First-principles data

Calculations on a surface Al atom (bonded to 3 O, and to C of the adsorbate; 0.4 Å above the adsorbate-free surface's top heavy atom) beside intact adsorbed GaEt3 on bare α-Al2O3(0001) (coverage 0.73 per nm²) with PBEsol ΔSCF on r2SCAN+rVV10 geometries (remark: its lab check passed, but had no case like this; its calibration, in a metal, may not carry over; at best metastable, as a reacted form is lower) yield a core-level Al 2p3/2 binding energy (from the vacuum level of the adsorbate-free surface, calibrated to one measured line) of 78.25 eV. With r2SCAN ΔSCF on r2SCAN+rVV10 geometries, we obtain for a surface Al atom (bonded to 6 Ru and 4 Al, and to 2 C and Ru of the adsorbate; 0.1 Å below the adsorbate-free surface's top heavy atom) beside reacted tricarbonyl(2,3-dimethylbutadiene)ruthenium (split into C8H10O2Ru (on Al and Ru) and CO (on Ru)) on clean RuAl(110) (adsorption density 1.00 nm⁻²) (remark: its lab check passed, but had no case like this; its calibration, in a metal, may not carry over; other products may be lower) a core-level Al 2p3/2 binding energy (from the Fermi level, calibrated to one measured line) of 72.26 eV. Calculations on a surface Al atom (bonded to 6 Ni and 4 Al, and to C of the adsorbate; level with the adsorbate-free surface's top heavy atom) beside reacted GaMe3 (split into C2H6Ga (on Ni) and CH3 (on Al and Ni)) on clean NiAl(110) (adsorption density 1.08 nm⁻²) with r2SCAN ΔSCF on r2SCAN+rVV10 geometries (remark: its lab check passed, but had no case like this; its calibration, in a metal, may not carry over; other products may be lower) yield a core-level Al 2p3/2 binding energy (from the Fermi level, calibrated to one measured line) of 72.68 eV. With PBEsol ΔSCF on r2SCAN+rVV10 geometries, we obtain for a surface Al atom (bonded to 3 N, and to Cl of the adsorbate; 0.1 Å below the adsorbate-free surface's top heavy atom) beside reacted SiCl4 (split into Cl3Si (on Al and N) and Cl (on Al)) on clean AlN(10-10) (adsorption density 1.08 nm⁻²) (remark: its lab check passed, but had no case like this; its calibration, in a metal, may not carry over; other products may be lower) a core-level Al 2p3/2 binding energy (from the vacuum level of the adsorbate-free surface, calibrated to one measured line) of 77.89 eV.